Calculated properties

IrPtNi3Al5(110) in P4mm, 4.1-Å-thick slab
functional: DFT-PBEsol
work function φ: 4.87 eV

VPt3(0001) in P6_3/mmc, 4.5-Å-thick slab
functional: DFT-PBEsol
work function φ: 5.54 eV

orthorhombic YPdAl(001), 15.3-Å-thick slab
functional: DFT-PBEsol
work function φ: 3.30 eV

Sc2InN(10-10) in P6_3/mmc, 14.0-Å-thick slab
functional: hybrid DFT (HSE06)
work function φ: 3.39 eV

Rh2In3 in P-3m1, (0001) surface, 16.4 Å film
functional: hybrid DFT (HSE06)
work function φ: 4.24 eV

Pd5Zn4Al(101) in P4/mmm, 9.0-Å-thick slab
functional: HISS
work function φ: 4.14 eV

Nb2AgF12, O substituting for F (site 3 of 6) in a sheet, 1 in 24
functional: DFT (r2SCAN)
remark: doubtful
work function φ: 8.48 eV

Ga2Sn2Bi(100) in P4/mbm, 8.6-Å-thick slab
functional: DFT-PBEsol
work function φ: 4.27 eV

VCu2(10-10) in P6/mmm, 14.3-Å-thick slab
functional: optB86b-vdW
work function φ: 5.22 eV

Y4CS3(100) in I4/mmm, 8.1-Å-thick slab
functional: r2SCAN+D3(BJ)
work function φ: 2.34 eV

Zr8NO2 in P-3m1, (10-10) surface, 11.7 Å film
functional: hybrid DFT (HSE06)
work function φ: 3.14 eV

Ba3Ge4 in Immm, (010) surface, 12.4 Å film
functional: HISS
work function φ: 3.27 eV

CaC6(10-10) in R-3m, 6.2-Å-thick slab
functional: r2SCAN+D3(BJ)
work function φ: 3.18 eV

Nb3Se4(0001) in P6_3/m, 5.1-Å-thick slab
functional: DFT-PBEsol
work function φ: 4.38 eV

BaSr, (10-10) film, about 11 Å thick, with Eu for the outermost Ba
functional: DFT-PBEsol
work function φ: 2.60 eV

Fe3Pt2Ni in P4/mmm, (110) surface, 5.6 Å film
functional: HISS
work function φ: 4.67 eV

TiNi2Ga in P4/mmm, (110) surface, 4.3 Å film
functional: optPBE-vdW
work function φ: 4.44 eV

Ti2PBi(11-20) in P6_3/mmc, 9.1-Å-thick slab
functional: EV93
work function φ: 3.72 eV

Sc4Pd2NiZn(11-20) in R-3m, 6.9-Å-thick slab
functional: HSE03
work function φ: 3.52 eV

Li2CdSb, (110) film, about 7 Å thick, with Mg for the outermost Cd
functional: DFT (r2SCAN)
work function φ: 3.75 eV

YAg2In, (110) thin film, ≈10 Å thick, Ag → Au substitution at the outermost Ag sites
functional: SCAN+rVV10
work function φ: 3.85 eV

TiNbNi in Ima2, (010) surface, 6.1 Å film
functional: DFT (r2SCAN)
work function φ: 3.49 eV

TiNb2Ru3(110) in P4/mmm, 8.6-Å-thick slab
functional: DFT-PBEsol
work function φ: 4.53 eV

ordered Ta0.5Nb0.5N(11-20) in P-6m2, 4.4-Å-thick slab
functional: vdW-DF-cx
work function φ: 3.83 eV

Sc4FeGa(001) in C2/c, 10.6-Å-thick slab
functional: DFT (r2SCAN)
work function φ: 3.22 eV

Mg4IrRh3(10-10) in R-3m, 5.0-Å-thick slab
functional: DFT (r2SCAN)
work function φ: 3.60 eV

CaZn2GaSi, (100) thin film, roughly 8 angstroms thick, using the ordered phase's crystallographic axes, outermost calcium atoms replaced by strontium
functional: optB88-vdW
work function φ: 3.43 eV

BaAuO2(11-20) in R-3m, 4.2-Å-thick slab
functional: BEEF-vdW
work function φ: 4.89 eV

Ti3TaC2N2(11-20) in R-3m, 4.6-Å-thick slab
functional: DFT-PBEsol
work function φ: 3.78 eV

Y5Cu4Al(110) in P4/mmm, 9.7-Å-thick slab
functional: DFT (r2SCAN)
work function φ: 3.33 eV

Zr4GeC2S(11-20) in P-6m2, 5.0-Å-thick slab
functional: DFT-PBEsol
work function φ: 3.33 eV

MoPt2(100) in Immm, 6.9-Å-thick slab
functional: hybrid DFT (HSE06)
work function φ: 4.91 eV